Simulation summary

At the HSE06 hybrid DFT level, the neutral V_{Fe} defect in FeO3Sr2 (space group No. 71) (30-atom cell, chemical potentials of the pure elements) (remark: doubtful: it includes the strain energy of another functional's geometry) shows a formation energy of 1.80 eV.
According to PET-MAD-S 1.6 (machine-learned potential), C3Mo2V2 (space group No. 12) has a volume of 10.6 Å³ per atom.
At the r2SCAN meta-GGA level, Fe2Ir (100) (space group No. 12) (t_film = 16.7 Å) shows a density of states within about 0.2 eV of the Fermi level of 0.699 states/eV per atom, a spin polarisation near the Fermi level of -29.40 % and a largest spin moment on one atom of 3.185 μB.
At the r2SCAN meta-GGA level, the Au_{Hg} defect in BaHg2 (space group No. 74) (substitution level 1/16) (remark: doubtful: the cells may differ in a second way, such as a distortion that only some of them made, so their differences needn't come from the stated change) shows a lattice constant a of 5.122 Å, a lattice constant b of 8.426 Å, a lattice constant c of 8.905 Å, a mean distance from the doped site to its 10 nearest neighbours of 3.444 Å and a change in volume per atom of 1.704 %.
At the r2SCAN meta-GGA level, LiS2Sn (10-10) (space group No. 166) (t_film = 8.7 Å) shows a surface energy of 0.31 J/m².
At the DFT-LDA level, Ni4Sc5Zn (space group No. 123) (remark: doubtful: it includes the strain energy of another functional's geometry) shows a formation energy of -0.46 eV per atom.
According to GGA-PBEsol, Mg2Er (space group P63/mmc) has a lattice constant a of 6.075 Å, a lattice constant c of 9.810 Å, a density of 4.574 g/cm³, a mean distance to the nearest neighbour of 3.166 Å and a shortest distance between two atoms of 2.978 Å. Measurements on it find a = 6, c = 9.7 Å (MgZn2 type (C14)).
According to GGA-PBEsol, the Pb_{Al} defect (site 1 of 2) in D022 Al3V (substitution level 1/27) has a substitution energy of 2.31 eV.
According to DD-r2SCANH, the Mg_{As} defect in AsFO (space group No. 14) (substitution level 1/8) (remark: doubtful) has a calculated widest gap near the Fermi level of 4.303 eV.
According to MACE-MPA-0 (machine-learned potential), the Al_{Sn} defect in AuPd8Sn2 (space group No. 2) (substitution level 1/6) has a substitution energy of -0.65 eV.
At the optB88-vdW level, the Ir_{Cu} defect in BC4CuN4 (space group No. 215) (substitution level 1/4) (remark: doubtful: it includes the strain energy of another functional's geometry) shows a substitution energy of 1.81 eV.
At the PBEsol+SOC level, KS2Tb (space group No. 166) shows a magnetic moment of 1.48 μB per atom.